DFT results

1. single Sn_Si defect 0.4 Å beneath the Si-terminated TaSi2(10-12) surface: BEEF-vdW on rescaled rev-vdW-DF2 geometries (remark: the same calculation in rev-vdW-DF2 missed its lab check on pure metals) substitution energy (Sn taken from solid α-Sn, Si returned to solid Si) -0.23 eV, segregation energy (from the like site 4.2 Å deep, negative if this site is favored) -2.10 eV
2. single Mg_Si defect 2.7 Å beneath the Si-terminated IrSi(011) surface, axes chosen so that b < a < c: rev-vdW-DF2 (remark: this method missed its lab check on pure metals; reference state: a whole plane shifted sideways, so it may depend on the slab's size) segregation energy (from the like site 4.5 Å deep, negative if this site is favored) -0.33 eV
3. cobalt metal (Co) (#194), decohesion between adjacent (10-10) planes, fracture between adjacent planes of atoms initially 1.42 Å apart: DFT (PBEsol) largest atomic magnetic moment (at a rigid opening of 1.05 Å) 1.81 μB, largest atomic magnetic moment (at a rigid opening of 1.4 Å) 1.83 μB, largest atomic magnetic moment (at a rigid opening of 1.9 Å) 1.84 μB, largest atomic magnetic moment (at a rigid opening of 2.6 Å) 1.84 μB, largest atomic magnetic moment (at a rigid opening of 3.6 Å) 1.83 μB, largest atomic magnetic moment (rigidly separated, far apart) 1.83 μB
4. amorphous SiO2 bearing 4.1 OH groups per square nanometer, C atom (bonded to 2 H, C and Al; one of 3 alike) of intact adsorbed AlEt3, adsorption density 0.69 nm⁻²: r2SCAN ΔSCF on r2SCAN+rVV10 geometries (remark: its lab check passed, but had no case like this; one small patch, and a learned potential made the glass; the surface is metastable, as it has a lower form; at best metastable, as a reacted form is lower) core-level C 1s binding energy (from the vacuum level of the adsorbate-free surface, calibrated to one measured line) 288.39 eV
5. Mg2Ir5BeB2 (#127), r2SCAN-relaxed structure: r2SCAN + spin-orbit coupling + Boltzmann transport with a constant mean free path (remark: the same calculation in r2SCAN missed its lab check; may not be converged; so anisotropic that a polycrystal's value can lie far from the mean) ordinary weak-field Hall coefficient at 295 K (negative if electron-like) (field along a) 2.64 ×10⁻¹⁰ m³/C, ordinary weak-field Hall coefficient at 295 K (negative if electron-like) (field along c) 2.93 ×10⁻¹⁰ m³/C, ordinary weak-field Hall coefficient at 295 K (negative if electron-like) (averaged over directions) 2.73 ×10⁻¹⁰ m³/C
6. uncharged 180° domain wall in an NbOI2-type monolayer of NbOI2, at +4% strain along the metal-oxygen chain axis with the other axis held, started between two pairs of chains, two walls per 2 cells: r2SCAN+rVV10 (remark: not checked against measurements; the wall may be at a saddle, and functionals differ widely) wall energy (negative if stripes are preferred) 0.85 meV/Å, peak polar displacement between the walls as a share of the uniform layer's 1
7. aqueous [Ga(C3H5NO2S)(H2O)3]⁺, octahedral, singlet, ligand bound by 1 amine N, 1 carboxyl O and 1 thiol S; ligand, in any protonation state: L-cysteinate: B3LYP-D4/C-PCM with no outer waters bond length from Ga to the ligand's carboxyl O 2.013 Å, bond length from Ga to the ligand's amine N 2.085 Å, bond length from Ga to the ligand's thiol S 2.316 Å, shortest bond length from Ga to water 2.059 Å, longest bond length from Ga to water 2.075 Å
8. wurtzite AlN co-doped with Zn (8.33% of cation sites) and Zr (8.33% of cation sites), (0001) thin film under -2% biaxial strain, one quasirandom Al40Zn4Zr4N48 supercell: r2SCAN+rVV10 volume per cation site 21.17 Å³, c/a ratio 1.639, mean internal parameter u 0.3785, mean in-plane stress (positive if tensile) -9.0 GPa